TiO2-II in Pbcn by r2SCAN (remark: without LO-TO splitting) => top optical phonon 823 cm-1; vs lab value: TiO2 (rutile, P42/mnm): highest zone-centre phonon 826 cm⁻¹ (single crystal, B2g mode)
MoSe3 in Pnma by rVV10 => volume 27.4 Å³/atom
CaS3 in Aea2 by vdW-DF3-opt2 => hole mass (harmonic mean over directions) 0.641 m_e
Lu2C3N6 in R-3c by PBEsol => lowest optical phonon at the zone centre (negative if imaginary) 53.15 cm⁻¹, mean electronic relative permittivity 3.949, long-wavelength refractive index (mean over directions) 1.987, birefringence (extraordinary less ordinary index) 0.614
HgGeF6 in R-3 by HSE06 => energy of formation -2.19 eV/atom
ScAgSeTe in R-3m, at 1.5 GPa by PBEsol => lowest optical phonon at the zone centre (negative if imaginary) 58.13 cm⁻¹
Sr2AuP in R-3m by MACE-MPA-0 (machine-learned potential) => elastic constant C44 18.48 GPa, Poisson's ratio (Hill average) 0.301, longitudinal speed of sound in a polycrystal 3.296 km/s, transverse speed of sound in a polycrystal 1.760 km/s, elastic Debye temperature 184.9 K
ZnCu2SiSSe3 in Cm, (001)-plane biaxial strain: +1.6% by PBEsol => energy relative to the unstrained cell 2.717 meV/atom, mean in-plane stress, positive in tension 1.353 GPa